Computed values

Q: What does r2SCAN+rVV10 give for Ra2ZnBi2 in Ibam, orthorhombic?
A: The nearest neighbours (Zn–Bi) is 2.86 Å and the nearest neighbours (Ra–Zn) is 3.50 Å.

Task: estimate the r2SCAN+rVV10 result for Hg2SnI2 in Cmmm, orthorhombic.
Answer: nearest neighbours (Hg–Hg) 2.81 Å, nearest neighbours (Hg–Sn) 2.87 Å and nearest neighbours (Sn–I) 3.12 Å

Q: What does r2SCAN give for Ba2Pd5Au12 in R-3m?
A: The nearest neighbours (Pd–Au) is 2.73 Å, the nearest neighbours (Pd–Pd) is 2.73 Å and the nearest neighbours (Ba–Pd) is 3.29 Å.

Task: estimate the r2SCAN result for YCo2GeN in Cmcm, orthorhombic.
Answer: nearest neighbours (Co–N) 1.81 Å, nearest neighbours (Co–Ge) 2.36 Å and nearest neighbours (Y–N) 2.50 Å

Task: estimate the r2SCAN result for Zn4AsNCl2 in I-4, tetragonal.
Answer: nearest neighbours (Zn–N) 1.91 Å, nearest neighbours (Zn–As) 2.33 Å and nearest neighbours (Zn–Cl) 2.60 Å

Task: estimate the r2SCAN result for La2MnRhSi4 in Amm2, orthorhombic.
Answer: nearest neighbours (Si–Si) 2.41 Å, nearest neighbours (Mn–Si) 2.45 Å, nearest neighbours (Rh–Si) 2.45 Å and nearest neighbours (La–Si) 3.18 Å

Q: What does r2SCAN give for RbAc(SO4)2 in P-1, triclinic?
A: The nearest neighbours (S–O) is 1.47 Å, the nearest neighbours (Ac–O) is 2.58 Å and the nearest neighbours (Rb–O) is 2.83 Å.

Q: What does r2SCAN+rVV10 give for Y4SnTeSe2 in P2/m, monoclinic?
A: The nearest neighbours (Y–Se) is 2.89 Å, the nearest neighbours (Y–Sn) is 2.99 Å and the nearest neighbours (Y–Te) is 3.07 Å.